First-principles data

When interstitial P in alpha-MoO3 (Pnma) is calculated with HSE06 (remark: a lower state may be missing; an unsure finite-size correction; the host's gap is unsure; this method missed its lab check), the (5+/3+) CTL above the VBM is 1.83 eV and the (5+/3+) CTL below the CBM is 1.69 eV.

When Nb at the Sb position (NbSb) in stibnite antimony trisulfide (Pnma) (4c Wyckoff site, 5 S neighbors, mean distance 2.70 Å) is calculated with r2SCAN+rVV10 with HSE06 band edges (remark: less sure for a partly filled d or f shell; a charge may not be stable; the carriers may be the host's own), the (2−/4−) CTL above the VBM is 1.57 eV and the (2−/4−) CTL below the CBM is 0.26 eV.

When interstitial Co in amorphous Ga$_{2}$O$_{3}$ (cell average, taking the minimum-energy configuration from each cell) is calculated with DD-PBE0 on r2SCAN geometries (remark: not checked against measurements; a learned potential made the glass; this method may prefer other sites), the (3+/2+) CTL above the VBM is 1.71 eV.

We ran DD-r2SCAN on a substitutional Ge dopant complexed with a substitutional Be dopant (GeC–BeC) in carbon (Fd$\bar{3}$m) (lowest-energy configuration for each charge state) and found that its (0/−) CTL above the VBM is 3.75 eV, its dε(0/-1)/dP, referenced to the VBM is 14 meV/GPa and its pressure dependence of the (0/-1) level depth below E$_{C}$, d(E$_{C}$ − E$_{T}$)/dP is -8 meV/GPa.

When Sc on S's site in free-standing monolayer 2H-WS2 is calculated with rev-vdW-DF2 (remark: such values missed their lab check), the (+/0) CTL above the VBM is 0.20 eV, the (+/0) CTL below the CBM is 1.67 eV, the (+1/0) charge transition level relative to the vacuum level is -5.73 eV, the (0/−) CTL above the VBM is 1.42 eV, the (0/−) CTL below the CBM is 0.44 eV and the (0/-1) charge transition level relative to the vacuum level is -4.51 eV.

When S at the N position complexed with S at the N position (SN–SN) in w-aluminum nitride (lowest-energy configuration for each charge state) is calculated with DD-r2SCAN (remark: its two charges lie on unlike sites or axes; not checked against measurements), the (0/−) CTL above the VBM is 6.03 eV, the dε(0/-1)/dP, referenced to the VBM is 21 meV/GPa and the pressure dependence of the (0/-1) level depth below E$_{C}$, d(E$_{C}$ − E$_{T}$)/dP is 23 meV/GPa.

We ran HSE06 + a hydrogenic model with r2SCAN's band mass on Be at the Ga position (BeGa) in AlGa$_{7}$As$_{8}$ (F$\bar{4}$3m) (ordered alloy, Wyckoff position 4a, coordinated by 4 As at an average distance of 2.46 Å) (remark: spin-orbit coupling matters here, and is left out; not checked against measurements) and found that its (0/−) CTL above the VBM is 0.04 eV and its (0/−) CTL below the CBM is 1.45 eV.

We ran r2SCAN on La at the Zr position (LaZr) in zircon-type ZrSiO$_{4}$ (N↑ − N↓ equivalent to 2 μB at q = +1 and 1 μB at q = 0) (remark: less sure for a partly filled level; one charge would lose its carrier to a band; depends on the cell's size; this method missed its lab check) and found that its (+/0) CTL above the VBM is -0.11 eV and its (+/0) CTL below the CBM is 5.35 eV.

We ran HISS on W on Hf's site next to interstitial H in HfZrO4 (Pc) (net spin 1 μB at charge -2 and 0 μB at charge -3, in a metastable form at charge -2) (remark: this method missed its lab check) and found that its (2−/3−) CTL above the VBM is 5.63 eV and its (2−/3−) CTL below the CBM is 0.86 eV.

We ran r2SCAN with HSE06 band edges on Be at the Zr position (BeZr) in monoclinic zirconia (remark: the host's gap may be too narrow; the carriers probably lie mostly on the host's atoms) and found that its (2+/+) CTL above the VBM is 1.00 eV.

When Mn on Mo's site beside an adatom of H in free-standing monolayer 2H-MoSe2 is calculated with rev-vdW-DF2 (remark: such values missed their lab check), the (−/2−) CTL above the VBM is 2.33 eV, the (−/2−) CTL below the CBM is -0.84 eV and the (-1/-2) charge transition level relative to the vacuum level is -3.20 eV.

We ran DD-r2SCAN on interstitial O in β-Ga2O3 (C2/m) (net spin 1 μB at charge +1 and 0 μB at charge 0) and found that its (+/0) CTL above the VBM is 2.12 eV and its (+/0) CTL below the CBM is 3.43 eV.

We ran DD-r2SCAN on Fe at the Ga position complexed with B at the Ga position (FeGa–BGa) in wurtzite gallium nitride (lowest-energy configuration for each charge state) (remark: not checked against measurements) and found that its (+/0) CTL above the VBM is 0.49 eV, its dε(+1/0)/dP, referenced to the VBM is -36 meV/GPa and its pressure dependence of the (+1/0) level depth below E$_{C}$, d(E$_{C}$ − E$_{T}$)/dP is 74 meV/GPa.

We ran DD-RSH-CAM on a Si interstitial (Si$_\text{i}$) in α-tin monoxide (P4/nmm) (remark: an unsure finite-size correction; a lower state may be missing; a less sure level; a charge may not be stable; the host's gap may be too wide; this method missed its lab check) and found that its (2+/+) CTL above the VBM is 0.45 eV, its (2+/+) CTL below the CBM is 0.11 eV, its (+/0) CTL above the VBM is 0.45 eV and its (+/0) CTL below the CBM is 0.11 eV.

When a substitutional Te dopant complexed with a substitutional Te dopant (TeSi–TeSi) in diamond cubic silicon (N↑ − N↓ equivalent to 0 μB at q = +2 and 1 μB at q = +1) is calculated with r2SCAN (remark: it has rearranged away from the named sites; depends on the cell's size; this method missed its lab check), the (2+/+) CTL above the VBM is 0.48 eV and the (2+/+) CTL below the CBM is 0.30 eV.

We ran G₀W₀@r2SCAN + r2SCAN relaxation energies on interstitial P in B4C (Cm) (remark: a lower state may be missing; the host's gap may be too narrow; not converged with the cell's size; not checked against measurements) and found that its (+/0) CTL above the VBM is 1.28 eV.

When a N interstitial complexed with a native C interstitial (N$_\text{i}$–C$_\text{i}$) in 4H-silicon carbide (lowest-energy configuration for each charge state) is calculated with DD-r2SCAN (remark: not checked against measurements), the (+/−) CTL above the VBM is 2.77 eV, the dε(+1/-1)/dP, referenced to the VBM is 4 meV/GPa and the pressure dependence of the (+1/-1) level depth below E$_{C}$, d(E$_{C}$ − E$_{T}$)/dP is -1 meV/GPa.

We ran HSE06 on Pt at the Cd position (PtCd) in wurtzite cadmium sulfide (P6$_{3}$mc) (remark: spin-orbit coupling matters here, and is left out; less sure for a partly filled d or f shell) and found that its (+/0) CTL above the VBM is 0.79 eV, its (+/0) CTL below the CBM is 1.43 eV, its (0/−) CTL above the VBM is 1.76 eV and its (0/−) CTL below the CBM is 0.47 eV.

We ran HSE06 on a single F atom adsorbed on a suspended 2H-WTe$_{2}$ monolayer (remark: such values missed their lab check) and found that its (+/−) CTL above the VBM is 0.49 eV, its (+/−) CTL below the CBM is 1.03 eV and its (+1/-1) charge transition level relative to the vacuum level is -4.50 eV.

When the P-on-Se substitutional defect in unsupported monolayer 2H-WSe$_{2}$ subjected to 2% equibiaxial compression is calculated with HSE06 (remark: depends on the cell's size; such values missed their lab check), the (0/−) CTL above the VBM is 0.51 eV, the (0/−) CTL below the CBM is 1.64 eV and the (0/-1) charge transition level relative to the vacuum level is -4.89 eV.

We ran r2SCAN on Re at the Zn position (ReZn) in wurtzite zinc oxide (P6$_{3}$mc) (N↑ − N↓ equivalent to 2 μB at q = +3 and 3 μB at q = +2) (remark: this method missed its lab check) and found that its (3+/2+) CTL above the VBM is 1.21 eV and its (3+/2+) CTL below the CBM is 0.05 eV.

When As on O's site in α-Al2O3 (R-3c) (net spin 1 μB at charge +2 and 0 μB at charge +1) is calculated with r2SCAN (remark: one charge is never the lowest (negative U); this method missed its lab check), the (2+/+) CTL above the VBM is 2.29 eV and the (2+/+) CTL below the CBM is 4.86 eV.

We ran DD-RSH-CAM on a Pd interstitial (Pd$_\text{i}$) in ZnMgO$_{2}$ (Pmc2$_{1}$) (alloy with ordered site occupancies) (remark: a lower state may be missing; less sure for a partly filled d or f shell; the host's gap may be too wide; this method missed its lab check) and found that its (+/0) CTL above the VBM is 3.84 eV and its (+/0) CTL below the CBM is 1.89 eV.

We ran HSE06 on Mn on Ba's site in tetragonal BaTiO3 (P4mm) (remark: the perfect host is probably unstable at 0 K; less sure for a partly filled d or f shell; a charge may not be stable; the host's gap is unsure; this method missed its lab check) and found that its (0/−) CTL above the VBM is 3.28 eV and its (0/−) CTL below the CBM is 0.07 eV.

When Ag_i in CDO (SiCOH), CH3/Si = 2/3 (cell average, taking the minimum-energy configuration from each cell) is calculated with r2SCAN+rVV10 on r2SCAN geometries (remark: not checked against measurements; the glass is a bond-switching model), the (+/0) CTL above the VBM is 3.81 eV and the (0/−) CTL above the VBM is 4.55 eV.

When N at the O position complexed with N at the O position (NO–NO) in monoclinic hafnium oxide (P2$_{1}$/c) (lowest-energy configuration for each charge state) is calculated with HSE06 (remark: not checked against measurements), the (4+/3+) CTL above the VBM is 1.35 eV.

We ran DD-r2SCAN on an As vacancy complexed with Zn at the Ga position (VAs–ZnGa) in zinc blende gallium arsenide (N↑ − N↓ equivalent to 0 μB at q = +2 and 1 μB at q = +1) (remark: one charge is never the lowest (negative U)) and found that its (2+/+) CTL above the VBM is 0.46 eV and its (2+/+) CTL below the CBM is 0.89 eV.

When a H interstitial (H$_\text{i}$) in c-boron nitride (total magnetic moment 1 μB for q = 0 and 0 μB for q = -1, metastable configuration at q = 0) is calculated with HSE06, the (0/−) CTL above the VBM is 3.77 eV and the (0/−) CTL below the CBM is 2.02 eV.

We ran r2SCAN on Os at the Ti position (OsTi) in tetragonal strontium titanate (I4/mcm) (N↑ − N↓ equivalent to 2 μB at q = 0 and 1 μB at q = -1) (remark: depends on the cell's size; may include a distortion of the host itself; this method missed its lab check) and found that its (0/−) CTL above the VBM is 2.07 eV and its (0/−) CTL below the CBM is 0.23 eV.

We ran HSE06 on Rh at the Y position (RhY) in rhombohedral yttrium oxyfluoride (R$\bar{3}$m) (remark: less sure for a partly filled d or f shell; the host's gap may be too narrow) and found that its (−/2−) CTL above the VBM is 3.74 eV and its (−/2−) CTL below the CBM is 2.90 eV.

We ran HSE06 on a Ru interstitial (Ru$_\text{i}$) in CdMg$_{3}$Te$_{4}$ (P$\bar{4}$3m) (alloy with ordered site occupancies) (remark: a lower state may be missing; spin-orbit coupling matters here, and is left out; less sure for a partly filled d or f shell; the host's gap may be too narrow; this method missed its lab check) and found that its (2+/+) CTL above the VBM is 0.39 eV, its (2+/+) CTL below the CBM is 2.37 eV, its (+/0) CTL above the VBM is 1.59 eV, its (+/0) CTL below the CBM is 1.16 eV, its (0/−) CTL above the VBM is 2.57 eV and its (0/−) CTL below the CBM is 0.18 eV.

When C on Si's site next to F on O's site in alpha-quartz SiO2 (P3221) (net spin 1 μB at charge 0 and 0 μB at charge -1, in a metastable form at charge -1) is calculated with DD-r2SCAN (remark: it has rearranged away from the named sites), the (0/−) CTL above the VBM is 8.43 eV and the (0/−) CTL below the CBM is 2.15 eV.